When an O atom (bonded to 1 In and 3 Zn; 3.74 Å from the defect) at an O vacancy (charge +2; the missing O was bonded to 2 In and 1 Zn; nearest metals In at 2.4 Å, In at 2.4 Å, Zn at 2.7 Å, Zn at 3.0 Å and Zn at 3.4 Å) in amorphous indium zinc oxide with an atomic In:Zn ratio of 1:3 is calculated with r²SCAN (remark: such values missed their lab check; a learned potential made the glass), the quadrupole coupling C_Q of ¹⁷O is 2.72 MHz and the field-gradient asymmetry η is 0.70. When the second transition state in the aqueous cleavage of the Si-Sb bond of SiH2(OH)-SbH2 (a cluster model of antimony-doped silicon) by HF2⁻ with NH4⁺ (3 further explicit waters, etchant at 1 mol/L, its parts already together, associative path; at this point: Si-Sb breaks) is calculated with B3LYP-D4/C-PCM, the Si-Sb distance (bond to the leaving group) is 3.328 Å and the magnitude of the imaginary frequency is 64 cm-1. When Al on In's site next to Zr on In's site in bixbyite In2O3 (space group Ia-3) (charge +1, on the In site with 6 O at 2.18 Å and the In site with 6 O at 2.13 to 2.23 Å, atom: Al with 6 O at 1.96 to 2.03 Å, part of the defect) is calculated with HSE06 ΔSCF on r2SCAN geometries (remark: such values missed their lab check, which had only other elements), the core-level Al 2p binding-energy shift (relative to Al on In's site at charge 0) is 0.34 eV. When N replacing O, plus added H, near the interface of an amorphous HfO2 layer on amorphous InGa3Zn2O8 (2.3 Å deep in a-InGa3Zn2O8, measured from interface 1) is calculated with r²SCAN (remark: one site in one model; the glass itself may hold the carrier; the passivant doesn't stay bonded at the defect; includes a wider rearrangement of the stack; its depth differs with its charge; the same calculation in HSE06 missed its lab check), the transition level above valence band of amorphous InGa3Zn2O8 (+6/+5) is 0.10 eV and the transition level above valence band of amorphous InGa3Zn2O8 (+5/0) is 1.01 eV.